crystal & symmetry & functional & result \\
\hline
lanthanum nickel nitride (La$_{4}$Ni$_{2}$N) & C2/m & r²SCAN & reflectivity at 450 nm 46 %; reflectivity at 550 nm 50 %; reflectivity at 633 nm 51 %; reflectivity at 650 nm 51 % \\
intermetallic Ni$_{5}$Cu$_{6}$ & C2/m & r²SCAN & magnetisation μ$_{0M}$ 0.18 T; spin polarization at E$_{F}$ -58 % \\
intermetallic CrAl$_{5}$ & P6$_{3}$22 & r²SCAN & V$_{zz}$ at the Cr nucleus 1.82 ×10²¹ V/m²; asymmetry parameter of the electric field gradient at Cr 0.14; Cr quadrupolar coupling constant C$_{Q}$ (absolute value) 6.61 MHz; Cr NQR frequency ν$_{NQR}$ (highest line) 3.32 MHz \\
Na2Lu2B2TeO10 & P21/c & r²SCAN & V$_{zz}$ at the Te nucleus 15.4 ×10²¹ V/m²; asymmetry parameter of the electric field gradient at Te 0.31 \\